Calculated properties

VSi₂ (vanadium disilicide) [P6₂22, #180], free-standing [2-1-10] nanowire (d = 0.65 nm), 12-atom V₄Si₈ repeat unit; r2SCAN meta-GGA (remark: not checked against measurements; partly reconstructed from the ideal cut; magnetic here, unlike the bulk, perhaps spuriously); per-atom excess energy E_exc vs. bulk (0 K): 1.018 eV/atom; energy relative to bulk, normalised to the nominal surface area (T = 0 K): 2.12 J m⁻²
Al3Sc [Pm-3m], free-standing 0.46 nm diameter [111] nanowire, 7 atoms per repeat, as Al5Sc2; RPBE on rescaled r2SCAN geometries (remark: not checked against measurements; partly reconstructed from the ideal cut); energy ΔE above the bulk crystal at T = 0 K with Sc metal as the reservoir for atoms in excess of stoichiometry: 1.362 eV/atom; E_excess/A_nominal at 0 K (surplus atoms vs. metallic Sc): 1.45 J m⁻²
Co (cobalt metal) [Fm-3m, #225], free-standing [110] nanowire (d = 0.61 nm), 7 atoms per period; r2SCAN on rescaled PBEsol geometries (remark: not checked against measurements); per-atom excess energy E_exc vs. bulk (0 K): 1.214 eV/atom; energy relative to bulk, normalised to the nominal surface area (T = 0 K): 2.80 J m⁻²
NiSi2 [Fm-3m], free-standing 1.34 nm diameter [110] nanowire, 41 atoms per repeat, as Ni14Si27; PBEsol on rescaled r2SCAN geometries (remark: not checked against measurements); energy ΔE above the bulk crystal at T = 0 K with Ni metal as the reservoir for atoms in excess of stoichiometry: 0.376 eV/atom; E_excess/A_nominal at 0 K (surplus atoms vs. metallic Ni): 1.54 J m⁻²
Pd₂Si (dipalladium silicide) [P-62m, #189], free-standing [0001] nanowire (d = 0.96 nm), 18-atom Pd₁₂Si₆ repeat unit; RPBE on rescaled r2SCAN geometries (remark: not checked against measurements); per-atom excess energy E_exc vs. bulk (0 K): 0.523 eV/atom; energy relative to bulk, normalised to the nominal surface area (T = 0 K): 1.39 J m⁻²
Ta [Im-3m], free-standing 0.23 nm thick (110) film, 1 atomic layer; PBEsol on rescaled r2SCAN geometries (remark: not checked against measurements); per-atom excess energy E_exc vs. bulk (0 K): 3.084 eV/atom; energy relative to bulk, normalised to the nominal surface area (T = 0 K): 3.24 J m⁻²
Nb [Im-3m], free-standing 0.79 nm diameter [100] nanowire, 9 atoms per repeat; r2SCAN meta-GGA (remark: not checked against measurements; magnetic here, unlike the bulk, perhaps spuriously); per-atom excess energy E_exc vs. bulk (0 K): 1.385 eV/atom; energy relative to bulk, normalised to the nominal surface area (T = 0 K): 2.41 J m⁻²
Os (osmium) [P6₃/mmc, #194], free-standing [0001] nanowire (d = 0.73 nm), 13 atoms per period; r2SCAN meta-GGA (remark: not checked against measurements; magnetic here, unlike the bulk, perhaps spuriously); per-atom excess energy E_exc vs. bulk (0 K): 2.013 eV/atom; energy relative to bulk, normalised to the nominal surface area (T = 0 K): 4.21 J m⁻²
CoSi [P213], free-standing 0.66 nm thick (100) film, 12 atomic layers, both faces Co/Si-terminated and cut 0.87 Å above the next Co/Si layer; r2SCAN meta-GGA (remark: not checked against measurements; magnetic here, unlike the bulk, perhaps spuriously); per-atom excess energy E_exc vs. bulk (0 K): 0.396 eV/atom; energy relative to bulk, normalised to the nominal surface area (T = 0 K): 1.98 J m⁻²
RhSi (rhodium monosilicide) [P2₁3, #198], free-standing [110] nanowire (d = 1.07 nm), 46-atom Rh₂₃Si₂₃ repeat unit; PBEsol on rescaled r2SCAN geometries (remark: not checked against measurements); per-atom excess energy E_exc vs. bulk (0 K): 0.637 eV/atom; energy relative to bulk, normalised to the nominal surface area (T = 0 K): 2.13 J m⁻²
Mo (molybdenum) [Im-3m, #229], free-standing [110] nanowire (d = 0.79 nm), 14 atoms per period; r2SCAN meta-GGA (remark: not checked against measurements; magnetic here, unlike the bulk, perhaps spuriously); per-atom excess energy E_exc vs. bulk (0 K): 1.643 eV/atom; energy relative to bulk, normalised to the nominal surface area (T = 0 K): 3.32 J m⁻²
Rh (elemental rhodium) [Fm-3m, #225], free-standing (111) nanofilm (thickness 2.2 nm), 10 ML thick; r2SCAN meta-GGA (remark: not checked against measurements; magnetic here, unlike the bulk, perhaps spuriously); per-atom excess energy E_exc vs. bulk (0 K): 0.174 eV/atom; energy relative to bulk, normalised to the nominal surface area (T = 0 K): 2.22 J m⁻²